{"compound": "InHf₄Ge", "space_group": "No. 65", "method": "PET-MAD-S 1.6 (machine-learned potential)", "remark": "without LO-TO splitting", "highest optical phonon frequency at Γ [cm^-1]": 186}